Simulation summary

When Rb2CuHS2 (space group P21/m) is calculated with r2SCAN+rVV10, the net magnetic moment μ is 0.0 μB/atom.
When BaCuAu (space group P-6m2) is calculated with PBE, the net magnetic moment μ is 0.0 μB/atom.
When příbramite (CuSbSe2) is calculated with r2SCAN+rVV10, the net magnetic moment μ is 0.0 μB/atom.
We ran r²SCAN on Hg4SF6 (space group Fd-3m, no. 227) and found that its net magnetic moment μ is 0.0 μB/atom.
We ran r²SCAN on Mg8Os3SnH18 (space group Pm-3m, no. 221) and found that its net magnetic moment μ is 0.0 μB/atom.
We ran r²SCAN on Bi2ClF5 (space group Immm) and found that its net magnetic moment μ is 0.0 μB/atom.
When AgAuI2 (space group Ibam, no. 72) is calculated with r2SCAN+rVV10, the net magnetic moment μ is 0.0 μB/atom.
We ran r²SCAN on Mg2Ir (space group Pnma, no. 62) and found that its net magnetic moment μ is 0.0 μB/atom.
We ran r2SCAN+rVV10 on K5Ir4Zn2As6 (space group I4/mmm) and found that its net magnetic moment μ is 0.0 μB/atom.
We ran r2SCAN+rVV10 on schafarzikite-type ZnSb2O4 and found that its net magnetic moment μ is 0.0 μB/atom.
We ran r²SCAN on ScIrIn (space group Pnma) and found that its net magnetic moment μ is 0.0 μB/atom.
When Sr3Cu2Au2 (space group Immm, no. 71) is calculated with PBE, the net magnetic moment μ is 0.0 μB/atom.
When LiZnAlF6 (space group P-31c, no. 163) is calculated with r²SCAN, the net magnetic moment μ is 0.0 μB/atom.
We ran r²SCAN on Ir2RuSi (space group I4/mcm, no. 140) and found that its net magnetic moment μ is 0.0 μB/atom.
When HfTe2 (space group P63mc, no. 186) is calculated with r2SCAN+D4, the net magnetic moment μ is 0.0 μB/atom.
When CaUCoSi6 (space group P4mm, no. 99) is calculated with r²SCAN, the net magnetic moment μ is 0.0 μB/atom.
When Au4TiTe4 (space group P-43m, no. 215) is calculated with r2SCAN+rVV10, the net magnetic moment μ is 0.0 μB/atom.
We ran r²SCAN on ordered Sr0.2Ca0.8O (space group C2/m, no. 12) and found that its net magnetic moment μ is 0.0 μB/atom.
When CsMgI3 (space group P63/mmc) is calculated with r2SCAN+rVV10, the net magnetic moment μ is 0.0 μB/atom.
We ran r²SCAN on gugiaite (Ca2BeSi2O7) and found that its net magnetic moment μ is 0.0 μB/atom.
We ran r²SCAN on Ir3ZnB2 (space group I-4m2, no. 119) and found that its net magnetic moment μ is 0.0 μB/atom.
We ran r2SCAN+rVV10 on ThAl4C4 (space group I4/m, no. 87) and found that its net magnetic moment μ is 0.0 μB/atom.
When SrEuF4 (space group P4/mmm, no. 123) is calculated with r²SCAN (remark: the magnetic order is undecided), the net magnetic moment μ is 1.2 μB/atom.
We ran PBE on BaSb2 (space group Cmcm, no. 63) and found that its net magnetic moment μ is 0.0 μB/atom.
When Zn3AsI3 (space group Pm, no. 6) is calculated with r²SCAN, the net magnetic moment μ is 0.0 μB/atom.
We ran r²SCAN on Heusler alloy Ru2TiGe and found that its net magnetic moment μ is 0.0 μB/atom.
We ran r²SCAN on Pt3B12S8 (space group R-3m) and found that its net magnetic moment μ is 0.0 μB/atom.
When Zr2Au (space group I4/mmm, no. 139) is calculated with r²SCAN, the net magnetic moment μ is 0.0 μB/atom.
We ran r2SCAN+rVV10 on half-Heusler ZrRuSb and found that its net magnetic moment μ is 0.0 μB/atom.
When Ag4IBr3 (space group Pm-3m) is calculated with r2SCAN+rVV10, the net magnetic moment μ is 0.0 μB/atom.
When PtTl2 (space group I4/mcm, no. 140) is calculated with PBE, the net magnetic moment μ is 0.0 μB/atom.
We ran r²SCAN on NiZnSb (space group F-43m, no. 216) and found that its net magnetic moment μ is 0.0 μB/atom.